calcium and hafnium co-doped zinc blende GaN, 25 at.% Ca and 25 at.% Hf on the cation sublattice, no applied stress, one SQS realization with cell contents Ga24Ca12Hf12N48
functional: r2SCAN+rVV10
cell volume divided by the number of cation sites: 27.41 Å³

polar orthorhombic (Pca21) HfO2 with B on 6.25% of the cation sites and compensating vacancies on 1.56% of the O sites, stress-free, one quasi-random Hf30B2O63 cell, uniform polarization reversal with oxygen crossing the cation planes, through Pbcm
functional: r2SCAN+rVV10
saddle-point volume per cation site: 32.43 Å³
calculated bandgap energy (at the transition state): 3.7 eV

antipolar orthorhombic Pbca Hf0.5Zr0.5O2, polar-phase (111) in-plane lattice, ε_∥ = +3%, this phase in its lowest-energy epitaxial orientation, single quasirandom Hf16Zr16O64 supercell
functional: r2SCAN+rVV10
cell volume divided by the number of cation sites: 34.51 Å³
in-plane film stress, averaged over the two in-plane directions (tensile > 0): 11.4 GPa

zinc blende AlN with Ca on 8.33% of the cation sites and Ti on 8.33% of the cation sites, stress-free, one quasi-random Al40Ca4Ti4N48 cell
functional: r2SCAN+rVV10
cell volume divided by the number of cation sites: 22.06 Å³

rs-Al0.67Sc0.33N doped with 6.25 cat.% Zn and compensated by V_N on 2.08% of the N sites, no applied stress, one SQS realization with cell contents Al29Sc16Zn3N47
functional: r2SCAN+rVV10
cell volume divided by the number of cation sites: 18.94 Å³

lanthanum-doped wurtzite Al0.75Sc0.25N (8.33% of cation sites), (0001) growth plane, +1% biaxial strain, disorder represented by a single quasi-random Al32Sc12La4N48 supercell
functional: r2SCAN+rVV10
cell volume divided by the number of cation sites: 24.13 Å³
c-to-a ratio: 1.516
mean wurtzite internal parameter u: 0.3980
in-plane film stress, averaged over the two in-plane directions (tensile > 0): 2.8 GPa

Gd-doped tetragonal (P42/nmc) Hf0.5Zr0.5O2 with Gd on 6.25% of cation sites and compensating vacancies on 1.56% of O sites, polar-phase (111) in-plane lattice, ε_∥ = -2%, this phase in its lowest-energy epitaxial orientation, single quasirandom Hf15Zr15Gd2O63 supercell
functional: r2SCAN+rVV10
remark: the tetragonal cell is distorted, and is tetragonal only on average
cell volume divided by the number of cation sites: 33.81 Å³
in-plane film stress, averaged over the two in-plane directions (tensile > 0): -1.7 GPa

antipolar orthorhombic (Pbca) Hf0.5Zr0.5O2 with Al on 6.25% of the cation sites and compensating vacancies on 1.56% of the O sites, clamped to the polar phase's (111) plane at -2% biaxial strain, in its own lowest orientation, one quasi-random Hf15Zr15Al2O63 cell
functional: r2SCAN+rVV10
cell volume divided by the number of cation sites: 32.21 Å³
in-plane film stress, averaged over the two in-plane directions (tensile > 0): -7.9 GPa

(Lu, Ta)-codoped t-HfO2 (P42/nmc) with dopants on 3.12% and 3.12% of cation sites, respectively, no applied stress, one SQS realization with cell contents Hf30LuTaO64
functional: r2SCAN+rVV10
cell volume divided by the number of cation sites: 33.06 Å³

Y-substituted AlN in the rocksalt structure (Y cation-site fraction 25%), no applied stress, one SQS realization with cell contents Al36Y12N48
functional: r2SCAN+rVV10
cell volume divided by the number of cation sites: 20.35 Å³

polar orthorhombic ZrO2 with Ce substituting for 12.5% of the cations, no applied stress, one quasirandom Zr28Ce4O64 supercell, single-domain homogeneous reversal by way of the T phase (P4_2/nmc)
functional: r2SCAN+rVV10
saddle-point volume per cation site: 34.83 Å³
calculated bandgap energy (at the transition state): 2.5 eV

wurtzite GaN with La on 33.3% of the cation sites, stress-free, one quasi-random Ga32La16N48 cell
functional: r2SCAN+rVV10
cell volume divided by the number of cation sites: 28.14 Å³
c-to-a ratio: 1.609
mean wurtzite internal parameter u: 0.3803